Calculated properties

[PET-OMAD-S (machine-learned potential)] Nb₂Mg in I4/mmm: C44 = 45.52 GPa, Poisson's ratio (Hill) = 0.346, polycrystalline longitudinal sound velocity = 4.546 km s⁻¹, transverse sound velocity vt of the polycrystalline aggregate = 2.208 km s⁻¹, ΘD (elastic) = 277.6 K
[PET-OMat-S (machine-learned potential)] ScPtNS in P4/mmm: C44 = 13.46 GPa, Poisson's ratio (Hill) = 0.354
[MACE-MPA-0 (machine-learned potential)] Co₂Ni₂GeSi in P4mm, cell parameters taken from Pt₂Ni₂GeSi: C44 = 41.22 GPa, Poisson's ratio (Hill) = 0.300, polycrystalline longitudinal sound velocity = 4.421 km s⁻¹, transverse sound velocity vt of the polycrystalline aggregate = 2.364 km s⁻¹, ΘD (elastic) = 330.9 K
[PET-MAD-S 1.6 (machine-learned potential)] Hf₄MoN₄ in I4/m, cell parameters taken from Hf₄ZrN₄: C44 = 115.6 GPa, Poisson's ratio (Hill) = 0.261, polycrystalline longitudinal sound velocity = 5.169 km s⁻¹, transverse sound velocity vt of the polycrystalline aggregate = 2.941 km s⁻¹, ΘD (elastic) = 414.1 K
[SevenNet-l3i5 (machine-learned potential)] SnGeSi4 in P-3m1: C44 = 30.96 GPa, Poisson's ratio (Hill) = 0.295, theoretical Vickers hardness (Hv, empirical model) = 5.265 GPa, polycrystalline longitudinal sound velocity = 5.762 km s⁻¹, transverse sound velocity vt of the polycrystalline aggregate = 3.106 km s⁻¹, ΘD (elastic) = 361.6 K
[DFT-PBEsol] RbLiRhF₆ in P312: C44 = 13.33 GPa, maximum local spin moment = 0.589 μB, Poisson's ratio (Hill) = 0.316, polycrystalline longitudinal sound velocity = 3.452 km s⁻¹, transverse sound velocity vt of the polycrystalline aggregate = 1.790 km s⁻¹, ΘD (elastic) = 235.5 K
[GFN1-xTB (tight binding)] Al₃P₂As in P3m1: C44 = 29.81 GPa, Poisson's ratio (Hill) = 0.286, theoretical Vickers hardness (Hv, empirical model) = 5.214 GPa, polycrystalline longitudinal sound velocity = 6.407 km s⁻¹, transverse sound velocity vt of the polycrystalline aggregate = 3.506 km s⁻¹, ΘD (elastic) = 418.8 K
[MACE-MPA-0 (machine-learned potential)] Au₅Al₃ in P4/mmm: C44 = 32.00 GPa, Poisson's ratio (Hill) = 0.409, polycrystalline longitudinal sound velocity = 3.575 km s⁻¹, transverse sound velocity vt of the polycrystalline aggregate = 1.403 km s⁻¹, ΘD (elastic) = 184.9 K
[SevenNet-l3i5 (machine-learned potential)] Cr2FeCo9N3 in P-3m1: C44 = 60.58 GPa, Poisson's ratio (Hill) = 0.348, polycrystalline longitudinal sound velocity = 5.613 km s⁻¹, transverse sound velocity vt of the polycrystalline aggregate = 2.712 km s⁻¹, ΘD (elastic) = 416.7 K
[PET-OMAD-S (machine-learned potential)] AgInSb in R3m: C44 = 12.38 GPa, Poisson's ratio (Hill) = 0.450, polycrystalline longitudinal sound velocity = 2.808 km s⁻¹, transverse sound velocity vt of the polycrystalline aggregate = 0.851 km s⁻¹, ΘD (elastic) = 101.5 K
[MACE-MPA-0 (machine-learned potential)] Fe₃Co₄ in I4/mmm: C44 = 139.4 GPa, Poisson's ratio (Hill) = 0.296, polycrystalline longitudinal sound velocity = 6.384 km s⁻¹, transverse sound velocity vt of the polycrystalline aggregate = 3.437 km s⁻¹, ΘD (elastic) = 504.9 K
[SevenNet-l3i5 (machine-learned potential)] Al4AsSb3 in R3m: C44 = 17.11 GPa, Poisson's ratio (Hill) = 0.340, theoretical Vickers hardness (Hv, empirical model) = 2.798 GPa, polycrystalline longitudinal sound velocity = 4.387 km s⁻¹, transverse sound velocity vt of the polycrystalline aggregate = 2.161 km s⁻¹, ΘD (elastic) = 236.0 K
[SevenNet-l3i5 (machine-learned potential)] InAl₄PSb₄ in I-4: C44 = 25.91 GPa, Poisson's ratio (Hill) = 0.311, theoretical Vickers hardness (Hv, empirical model) = 3.194 GPa, polycrystalline longitudinal sound velocity = 4.280 km s⁻¹, transverse sound velocity vt of the polycrystalline aggregate = 2.241 km s⁻¹, ΘD (elastic) = 242.3 K
[MACE-MPA-0 (machine-learned potential)] Ti₂Co₈NiGa in P3m1: C44 = 46.09 GPa, Poisson's ratio (Hill) = 0.354, polycrystalline longitudinal sound velocity = 5.763 km s⁻¹, transverse sound velocity vt of the polycrystalline aggregate = 2.740 km s⁻¹, ΘD (elastic) = 399.1 K
[MACE-MPA-0 (machine-learned potential)] Pd2AuCuSn4 in P-3m1: C44 = 30.82 GPa, Poisson's ratio (Hill) = 0.379, polycrystalline longitudinal sound velocity = 3.433 km s⁻¹, transverse sound velocity vt of the polycrystalline aggregate = 1.515 km s⁻¹, ΘD (elastic) = 184.2 K
[DFT-PBEsol] SnSi5N8 in F-43m: C44 = 256.3 GPa, Poisson's ratio (Hill) = 0.227, theoretical Vickers hardness (Hv, empirical model) = 27.79 GPa, polycrystalline longitudinal sound velocity = 10.36 km s⁻¹, transverse sound velocity vt of the polycrystalline aggregate = 6.160 km s⁻¹, ΘD (elastic) = 973.4 K